First-principles data

Within r²SCAN, Cr$_{3}$FeAl$_{2}$ in P4mm is found to have an optical reflectivity R at 450 nm of 51 %, an optical reflectivity R at 550 nm of 51 %, an optical reflectivity R at 633 nm of 51 % and an optical reflectivity R at 650 nm of 50 %.
Lu$_{3}$NiRh$_{2}$ in P4/mmm was studied in r²SCAN, where its optical reflectivity R at 450 nm equals 29 %, its optical reflectivity R at 550 nm equals 47 %, its optical reflectivity R at 633 nm equals 57 % and its optical reflectivity R at 650 nm equals 58 %.
Sr$_{3}$In$_{9}$Ga$_{2}$ in Immm was studied in r²SCAN, where its optical reflectivity R at 450 nm equals 68 %, its optical reflectivity R at 550 nm equals 65 %, its optical reflectivity R at 633 nm equals 64 % and its optical reflectivity R at 650 nm equals 64 %.
Within r²SCAN, La$_{5}$Ni$_{6}$ in Cmmm is found to have an optical reflectivity R at 450 nm of 56 %, an optical reflectivity R at 550 nm of 59 %, an optical reflectivity R at 633 nm of 61 % and an optical reflectivity R at 650 nm of 60 %.
Within r²SCAN, ScMgZn2 in P63/mmc is found to have an optical reflectivity R at 450 nm of 44 %, an optical reflectivity R at 550 nm of 51 %, an optical reflectivity R at 633 nm of 53 % and an optical reflectivity R at 650 nm of 53 %.
Within r²SCAN, YPd15Bi4 in P4/mmm is found to have an optical reflectivity R at 450 nm of 60 %, an optical reflectivity R at 550 nm of 63 %, an optical reflectivity R at 633 nm of 65 % and an optical reflectivity R at 650 nm of 65 %.
Within r²SCAN, AgAu$_{4}$Sn in C2/m is found to have an optical reflectivity R at 450 nm of 66 %, an optical reflectivity R at 550 nm of 76 %, an optical reflectivity R at 633 nm of 78 % and an optical reflectivity R at 650 nm of 79 %.
LaIrCuSi2 in I-4m2 was studied in r²SCAN, where its optical reflectivity R at 450 nm equals 38 %, its optical reflectivity R at 550 nm equals 45 %, its optical reflectivity R at 633 nm equals 46 % and its optical reflectivity R at 650 nm equals 46 %.
WFe2 in Fd-3m was studied in r²SCAN, where its optical reflectivity R at 450 nm equals 58 %, its optical reflectivity R at 550 nm equals 60 %, its optical reflectivity R at 633 nm equals 57 % and its optical reflectivity R at 650 nm equals 56 %.
CaAu$_{2}$Sb in Pmmm was studied in r²SCAN, where its optical reflectivity R at 450 nm equals 47 %, its optical reflectivity R at 550 nm equals 48 %, its optical reflectivity R at 633 nm equals 46 % and its optical reflectivity R at 650 nm equals 50 %.
Within r²SCAN, BaCu$_{3}$Si$_{2}$ in C2/m is found to have an optical reflectivity R at 450 nm of 44 %, an optical reflectivity R at 550 nm of 48 %, an optical reflectivity R at 633 nm of 51 % and an optical reflectivity R at 650 nm of 53 %.
Within r²SCAN, Fe$_{2}$PtGe in P4/mmm is found to have an optical reflectivity R at 450 nm of 47 %, an optical reflectivity R at 550 nm of 47 %, an optical reflectivity R at 633 nm of 53 % and an optical reflectivity R at 650 nm of 55 %.
Within r²SCAN, ScHf2AuN in P4/mmm is found to have an optical reflectivity R at 450 nm of 54 %, an optical reflectivity R at 550 nm of 51 %, an optical reflectivity R at 633 nm of 46 % and an optical reflectivity R at 650 nm of 45 %.
Ba2CaPt9 in R-3m was studied in r²SCAN, where its optical reflectivity R at 450 nm equals 52 %, its optical reflectivity R at 550 nm equals 56 %, its optical reflectivity R at 633 nm equals 60 % and its optical reflectivity R at 650 nm equals 60 %.
Within r²SCAN, Ti$_{3}$PtC in Imma is found to have an optical reflectivity R at 450 nm of 46 %, an optical reflectivity R at 550 nm of 46 %, an optical reflectivity R at 633 nm of 47 % and an optical reflectivity R at 650 nm of 46 %.
Within r²SCAN, Mg$_{2}$Ir in I4/mmm is found to have an optical reflectivity R at 450 nm of 44 %, an optical reflectivity R at 550 nm of 48 %, an optical reflectivity R at 633 nm of 58 % and an optical reflectivity R at 650 nm of 61 %.
Within r²SCAN, Ti$_{2}$Co$_{2}$Ir$_{2}$ZnIn in P$\bar{4}$m2 is found to have an optical reflectivity R at 450 nm of 54 %, an optical reflectivity R at 550 nm of 53 %, an optical reflectivity R at 633 nm of 50 % and an optical reflectivity R at 650 nm of 49 %.
Within r²SCAN, La2InSn2 in P4/mbm is found to have an optical reflectivity R at 450 nm of 52 %, an optical reflectivity R at 550 nm of 52 %, an optical reflectivity R at 633 nm of 53 % and an optical reflectivity R at 650 nm of 53 %.
Within r²SCAN, Ti$_{2}$Ta$_{2}$Co in I4/mmm is found to have an optical reflectivity R at 450 nm of 53 %, an optical reflectivity R at 550 nm of 54 %, an optical reflectivity R at 633 nm of 60 % and an optical reflectivity R at 650 nm of 60 %.
Within r²SCAN, ZrPtGa5 in P4/mmm is found to have an optical reflectivity R at 450 nm of 56 %, an optical reflectivity R at 550 nm of 56 %, an optical reflectivity R at 633 nm of 61 % and an optical reflectivity R at 650 nm of 61 %.
Mo$_{2}$Ga$_{3}$Al$_{4}$ in C2/m was studied in r²SCAN, where its optical reflectivity R at 450 nm equals 52 %, its optical reflectivity R at 550 nm equals 49 %, its optical reflectivity R at 633 nm equals 47 % and its optical reflectivity R at 650 nm equals 47 %.
Within r²SCAN, LaPd$_{2}$SnBi in P4/nmm is found to have an optical reflectivity R at 450 nm of 40 %, an optical reflectivity R at 550 nm of 47 %, an optical reflectivity R at 633 nm of 50 % and an optical reflectivity R at 650 nm of 50 %.
Within r²SCAN, GaSnGe$_{2}$ in I$\bar{4}$2d is found to have an optical reflectivity R at 450 nm of 31 %, an optical reflectivity R at 550 nm of 28 %, an optical reflectivity R at 633 nm of 29 % and an optical reflectivity R at 650 nm of 29 %.
Within r²SCAN, Ta$_{3}$W$_{13}$ in Amm2 is found to have an optical reflectivity R at 450 nm of 52 %, an optical reflectivity R at 550 nm of 54 %, an optical reflectivity R at 633 nm of 58 % and an optical reflectivity R at 650 nm of 58 %.
Within r²SCAN, SrAg$_{2}$Zn$_{2}$ in P4/nmm is found to have an optical reflectivity R at 450 nm of 78 %, an optical reflectivity R at 550 nm of 80 %, an optical reflectivity R at 633 nm of 79 % and an optical reflectivity R at 650 nm of 79 %.
SrCa$_{4}$Ir in Immm was studied in r²SCAN, where its optical reflectivity R at 450 nm equals 39 %, its optical reflectivity R at 550 nm equals 53 %, its optical reflectivity R at 633 nm equals 58 % and its optical reflectivity R at 650 nm equals 60 %.
Within r²SCAN, MgCuP in P$\bar{6}$2m is found to have an optical reflectivity R at 450 nm of 52 %, an optical reflectivity R at 550 nm of 47 %, an optical reflectivity R at 633 nm of 43 % and an optical reflectivity R at 650 nm of 42 %.
TiIrO$_{4}$ in Cmmm was studied in r²SCAN, where its optical reflectivity R at 450 nm equals 30 %, its optical reflectivity R at 550 nm equals 29 %, its optical reflectivity R at 633 nm equals 25 % and its optical reflectivity R at 650 nm equals 24 %.
Hf$_{4}$InC$_{3}$ in P6$_{3}$/mmc was studied in r²SCAN, where its optical reflectivity R at 450 nm equals 45 %, its optical reflectivity R at 550 nm equals 49 %, its optical reflectivity R at 633 nm equals 52 % and its optical reflectivity R at 650 nm equals 52 %.
Sr$_{3}$Zn$_{2}$Sn$_{4}$ in C2/m was studied in r²SCAN, where its optical reflectivity R at 450 nm equals 47 %, its optical reflectivity R at 550 nm equals 49 %, its optical reflectivity R at 633 nm equals 49 % and its optical reflectivity R at 650 nm equals 49 %.
Within r²SCAN, La$_{5}$Pd$_{5}$Zn$_{2}$ in C2/m is found to have an optical reflectivity R at 450 nm of 43 %, an optical reflectivity R at 550 nm of 48 %, an optical reflectivity R at 633 nm of 55 % and an optical reflectivity R at 650 nm of 56 %.
Within r²SCAN+rVV10, RuI$_{2}$Cl in Amm2 is found to have an optical reflectivity R at 450 nm of 32 %, an optical reflectivity R at 550 nm of 30 %, an optical reflectivity R at 633 nm of 29 % and an optical reflectivity R at 650 nm of 30 %.